Simulation summary

RPBE on rescaled r2SCAN geometries predicts that a freestanding nanowire (growth direction [0001], diameter 1.07 nm) of titanium in P6_3/mmc (24 atoms/cell, 300 K, I ∥ wire axis) (remark: not checked against measurements; functionals differ widely on its moments) has a ballistic Landauer conductance of 6.82 G₀, a conductance per unit cross-section in the ballistic limit of 0.578 ×10¹⁵ S/m², a specific ballistic conductance (G/A) divided by its bulk value of 0.838 and a conductivity ratio σ/σ_bulk assuming equal, constant relaxation times of 0.707.
DFT-PBEsol predicts that the band of the Si-O stretch of OH bonded to Si (the lower in wavenumber of 2 such; one mode per cell) at the reacting site before the step O-H* + O-Hf(NEtMe)3* → (O)2Hf(NEtMe)2* + HNEtMe (earlier: Hf(NEtMe)4 binds at O-H and loses NEtMe as HNEtMe) on a-SiO2 surface at a coverage of 4.1 OH/nm² (simulation cell of 1.5 nm²) (remark: not checked against measurements; one small patch, and a learned potential made the glass; less sure, as it couples to atoms that were held) has an infrared intensity I⊥ (per cell, field perpendicular to the surface plane) of 6.8 km/mol.
HSE06 (relaxed in HSE06) gives an H-occupied O vacancy in amorphous In-Mg oxide with In:Mg = 5:1 (6 sampled electron trap sites, EF at the CBM) (remark: a learned potential made the glass; not checked against measurements) a proportion of sites with equilibrium charge state +1 of 100 %.
HSE06 on r2SCAN geometries predicts that an O atom (bonded to 2 Ga and 2 Zn; 3.33 Å from the defect) at an O vacancy (charge 0; the missing O was bonded to 2 Ga and 2 Zn; nearest metals Zn at 1.5 Å, Ga at 1.5 Å, Zn at 2.3 Å, Ga at 2.3 Å and Ga at 3.5 Å) in amorphous oxide with a metal composition of In:Ga:Zn = 1:3:2 (remark: such values missed their lab check; a learned potential made the glass) has a ¹⁷O QCC (C_Q) of 2.39 MHz.
ωB97X-D3(BJ) gives the gas-phase protonolysis TS for Hf(CH3O)3I + HI → Hf(CH3O)2I2 + CH3OH (reaction path with 2S+1 = 1) a breaking hafnium–oxygen bond distance of 1.99 angstrom, a Hf–O Mayer BO (bond being broken) of 0.81, a breaking hydrogen–iodine bond distance of 1.69 angstrom, a H–I Mayer BO (bond being broken) of 0.81, a length of the developing hafnium–iodine bond of 3.36 angstrom and a Hf–I Mayer bond order (forming bond) of 0.19.
r2SCAN+rVV10//rev-vdW-DF2 gives dissociation of adsorbed CH3CH into CH3C* and H* on Al-terminated Ni2Al3(10-11) (remark: the same calculation in rev-vdW-DF2 missed its lab check) a barrier height from the adsorbed reactant to the transition state of 1.32 eV.
HSE06 on r2SCAN geometries gives an O atom (bonded to 3 In and 2 Zn; 2.69 Å from the defect) at an O vacancy holding one H (charge +1; as H on metal; the missing O was bonded to 2 In and 2 Zn; nearest metals Zn at 1.9 Å, In at 2.0 Å, Zn at 2.3 Å, In at 2.4 Å and Zn at 3.3 Å) in amorphous InZnO_x (In/Zn = 1/2) (remark: such values missed their lab check; a learned potential made the glass) a ¹⁷O QCC (C_Q) of 2.15 MHz.
TASK gives an O vacancy near the interface of amorphous Al2O3 on monolayer WSe2 (within a-Al2O3, 2.1 Å beyond interface 2, first shell of 3 Al) (remark: one site in one model; a metastable level in HSE06; not converged with the cell's size; a lower structure may be missing; the same calculation in HSE06 missed its lab check) a +2/+1 transition energy above the valence-band top of single-layer WSe2 of 0.40 eV.
DFT-HSE06 gives a Si dangling bond (backed by three Si) with added Cl near the interface of Si2N2O on Si(001) (1.0 Å into the Si from interface 2) (remark: one site in one model; the site was built around H, so may be tight; a lower structure may be missing; not checked against measurements) a binding energy with respect to atomic Cl (positive = exothermic binding), q = 0 → 0 of 2.57 eV, a Cl detachment energy to a free atom (electron chemical potential at the Si valence band top, positive if bound) of 2.57 eV, a binding energy relative to an isolated Cl atom with the Fermi level at Si midgap (positive = bound) of 2.57 eV and a BE relative to gas-phase atomic Cl (EC − EF = 0 in Si, positive = favorable binding) of 2.37 eV.
LAK on r2SCAN geometries gives CdTe (F-43m) with In on 6.25% of the Cd sites (9.0×10²⁰ cm⁻³) (periodic array of neutral dopants, at the undoped r2SCAN+rVV10 lattice, no spin-orbit coupling) (remark: not checked against measurements; its carriers are neither clearly free nor bound) a mean energy of the majority-spin In s level in the conduction band (above the valence band edge) of 1.64 eV, a bottom of the majority-spin In s level in the conduction band (above the valence band edge) of 1.48 eV, a top of the majority-spin In s level in the conduction band (above the valence band edge) of 1.70 eV, a filling of the majority-spin In s level in the conduction band of 96 % and a share on In of the majority-spin In s level in the conduction band of 31 %.
PBE0-D3(BJ)/SMD//B3LYP-D4 gives Si–Ge bond oxidation in Si(GeH3)(SiH3)(OH)-GeH3 (SiGe cluster model) by aqueous H2O2 (explicit solvation by 3 extra waters, 1 molar etchant, oxidation in more than one elementary step) (remark: this method missed its lab check) a G_rel of the reactant complex (RC) at 25 °C, with the infinitely separated reactants set to zero of 13.7 kJ mol⁻¹, a free energy ΔG of the reaction intermediate referenced to infinitely separated reactants (adduct, 25 °C) of 73.5 kJ mol⁻¹, a relative free energy of TS2 with respect to the isolated reactants (Ge-O formation, Si-Ge and O-O bond cleavage, transfer of 4 H, at 25 °C) of 83.5 kJ mol⁻¹ and a G(product complex) − G(separated reactants) at 25 °C of -412.9 kJ mol⁻¹.
rev-vdW-DF2 gives the reaction Ni(dmap)2* → Ni(dmap)* + dmap* on Ni/Si-terminated NiSi(111) precovered with 3.9 I per nm² (1.54 nm² cell, dmap: 1-dimethylamino-2-propoxide) (remark: this method missed its lab check on clean surfaces' barriers) a barrier height from the adsorbed reactant to the transition state of 0.44 eV.